DFT results

## Zn at the Σ13 symmetric tilt grain boundary of bcc Mo with boundary plane (510) and tilt axis [001], one solute atom per 0.76 nm²
DFT (r2SCAN) results
remark: not checked against measurements
free-surface segregation energy from a substitutional site in bulk Mo (negative if bound) (solute left where the cleavage finds it): -1.77 eV